{"compound": "Mn₃Fe₂", "space_group": "R3̄m, No. 166", "system": "(202̄5) slab", "method": "r2SCAN meta-GGA", "surface energy γ [J m⁻²]": 1.78}